Computed values

Crystal, Space group, Case, Theory, Result
MgCN2, P63/mmc, -1.2% uniaxial strain along [1-100], DFT-r2SCAN, "energy relative to the unstrained cell 0.845 meV/atom; uniaxial stress, positive in tension -1.736 GPa"
NbMoAgAl5, Pmm2, -, DFT-PBEsol, bulk modulus 141 GPa